According to transition-state theory on HSE06-D3(BJ)//r2SCAN+rVV10, the reaction O-AlH2(NMe3)* + NH3 → O-AlH(NH2)(NMe3)* + H2 (co-reactant's ligand exchange; following O-H* + AlH3(NMe3) → O-AlH2(NMe3)* + H2; the grafted Al is bonded to one O of the surface) on α-cristobalite SiO2(101) surface with 4.9 single silanol groups/nm² (simulation cell of area 1.63 nm²) (remark: r2SCAN+rVV10 missed its lab check on barriers; a barrierless path may exist) has a log10(kf/s⁻¹) at 300 °C starting from the adsorbed pre-reaction complex of 8.2 and a log10(kf/s⁻¹) at 400 °C starting from the adsorbed pre-reaction complex of 8.7.
According to transition-state theory on r2SCAN+rVV10, the reaction SiH2Cl* → SiHCl* + H* (decomposition of an adsorbed fragment; the group's H moves to a surface Si atom that is three or more bonds from its site, and its Si atom bonds to a surface Si atom that is two bonds from its site) at the two atoms of one dimer (Si-SiH2Cl and Si-Cl) on otherwise adsorbate-free Si(001)-(2×1) (surface supercell of 2.36 nm²) (remark: this method missed its lab check on barriers; a bare dimer is flat rather than buckled in some state; a spin crossing wasn't calculated; may be too high, as neighbouring dimers tilt alike at a saddle; the reference surface relaxed to a lower form) has a log₁₀ of the first-order rate constant for barrier crossing at 400 °C, in s⁻¹ of 6.1 and a log₁₀ of the first-order rate constant for barrier crossing at 600 °C, in s⁻¹ of 7.6.
At the transition-state theory on r2SCAN+rVV10 level, the etch step (*Ge)GeH2(OH) → *GeH + GeH(OH)(g) (GeH(OH) leaving) on (111)-oriented germanium in which every top surface atom carries one H atom (in-plane cell area of 1.25 nm²) (remark: this method missed its lab check on barriers) shows a base-10 logarithm of the rate constant k (s⁻¹) for crossing the activation barrier at 25 °C of -12.6, a base-10 logarithm of the rate constant k (s⁻¹) for crossing the activation barrier at 250 °C of -1.1 and a base-10 logarithm of the rate constant k (s⁻¹) for crossing the activation barrier at 600 °C of 5.1.